First-principles data

Sc2AlN3 [P21/m, no. 11] by r2SCAN (remark: doubtful) → electron effective mass 0.34 m0
CaCoF4 [I41/a, no. 88] by MACE-MPA-0 (machine-learned potential) → V/N 13.4 Å³ per atom
NbW4Mo [P3m1, no. 156] by r2SCAN → density of states within about 0.4 eV of the Fermi energy 0.425 states/eV per atom
Mg3ZnSe4 [P-43m], Sb substituting for Se, 1 in 16 by BLYP+D3(BJ) → total magnetization of the cell 1 μ_B, largest on-site spin moment 0.536 μ_B
CaPtAl [Pnma, no. 62], (100) slab, 14.2 Å film by HSE06 → work function Φ 4.06 eV
Al6P5As [C222, no. 21], sulfur dopant on an arsenic site, 1 in 6 by r2SCAN+D3(BJ)-ATM → computed widest gap in the density of states around EF 1.767 eV, computed energy gap between occupied and unoccupied states 0.000 eV
SrWO4 [C2/c], Si substituting for W, 1 in 4 by PBEsol (remark: doubtful: it relaxed to a cell whose proportions differ from the given one's by over 8%) → ΔE_sub 3.49 eV
YHBrI [P63mc, no. 186], selenium dopant on a bromine site, 1 in 8 by HSEsol → computed energy gap between occupied and unoccupied states 0.361 eV
Co3CuAl4 [P4/mmm, no. 123] by MS-B86bl → density of states within about 0.4 eV of the Fermi energy 0.380 states/eV per atom
Ce4B3C5 [Pmm2, no. 25] by PBEsol → density of states within about 0.4 eV of the Fermi energy 0.758 states/eV per atom
TiRh5Ga4 [P4/mmm, no. 123], (101) slab, 11.5 Å film by OFR2 → density of states within about 0.2 eV of the Fermi energy 0.533 states/eV per atom
SrMg4In8 [C2/m, no. 12], neutral indium vacancy (14-fold site), 26-atom cell, from the pure elements by r2SCAN → E_f 0.68 eV
Sc4CSe3 [Cmmm, no. 65], molybdenum dopant on a scandium site (12-fold site), 1 in 16 by PBEsol → density of states within about 0.4 eV of the Fermi energy 0.377 states/eV per atom
RhPt2Ga2 [P-3m1, no. 164], (10-10) slab, 10.7 Å film by LDA → density of states within about 0.2 eV of the Fermi energy 0.307 states/eV per atom
In2GeS [I-42d, no. 122], (110) slab, 8.5 Å film by TASK → ionization potential (IP) 4.96 eV
RbMgAuTe2 [C2/m], neutral Mg vacancy, 30-atom cell by DD-RSH-CAM (remark: doubtful) → computed widest gap in the density of states around EF 2.027 eV